{"compound": "tetragonal Hf2ZrPd9", "space_group": "P4/mmm", "method": "DFT-r2SCAN", "incompressibility [GPa]": 193}
{"compound": "monoclinic Fe2O(PO4)", "space_group": "C2/c", "method": "r²SCAN+U", "incompressibility [GPa]": 166}
{"compound": "Yb2Au2Pb", "space_group": "P4/mbm", "method": "DFT-r2SCAN", "incompressibility [GPa]": 66}
{"compound": "Sc3AlO6", "space_group": "R-3", "method": "DFT-r2SCAN", "incompressibility [GPa]": 194}
{"compound": "tetragonal Ba8Bi4OF2", "space_group": "I4/mmm", "method": "r²SCAN+rVV10", "incompressibility [GPa]": 38}
{"compound": "monoclinic CuAu5Ga4", "space_group": "C2/m", "method": "DFT-r2SCAN", "incompressibility [GPa]": 101}
{"compound": "monoclinic Nb3V2W2", "space_group": "C2/m", "method": "DFT-r2SCAN", "incompressibility [GPa]": 211}
{"compound": "rhombohedral Ca3YPt8", "space_group": "R3m", "method": "DFT-r2SCAN", "incompressibility [GPa]": 154}
{"compound": "trigonal MnCo3Al2", "space_group": "P-3m1", "method": "DFT-r2SCAN", "incompressibility [GPa]": 189}
{"compound": "Hg2CdTeSe2", "space_group": "Cmc21", "method": "r²SCAN+rVV10", "incompressibility [GPa]": 49}
{"compound": "tetragonal Sc3Mg2", "space_group": "P4/mmm", "method": "DFT-r2SCAN", "incompressibility [GPa]": 53}
{"compound": "rhombohedral Sr3Mn2O6", "space_group": "R-3c", "method": "r²SCAN+U", "incompressibility [GPa]": 121}